Simulation summary

compound  symmetry  case  theory  remark  result
RbFe2Te3  Cmcm  Rb 3d core level, reference: rubidium, in space group 229  DFT-r2SCAN  -  binding energy relative to the valence band maximum 110.46 eV; ΔBE -1.54 eV; initial-state component of the XPS chemical shift -2.24 eV; final-state relaxation component of ΔBE 0.70 eV
SrBiO3  C2/m  -  r2SCAN+SOC  The undoped crystal's own electrons and holes change the coefficient by 10 μV/K or more up to 10¹⁸ per cm³ at 600 K and up to 10¹⁹ at 900 K, and the second set's often at heavier doping and lower temperature too. Those values, of which some even have their sign reversed, hang on the gap, and on giving electrons and holes the same relaxation time. r2SCAN usually makes a gap too narrow. HSE06 gives these bands a gap of 0.97 eV  thermopower S at 300 K (undoped, direction of third-highest electrical conductivity) -676 μV/K; thermopower S at 600 K (undoped, direction of third-highest electrical conductivity) -346 μV/K; thermopower S at 900 K (undoped, direction of third-highest electrical conductivity) -242 μV/K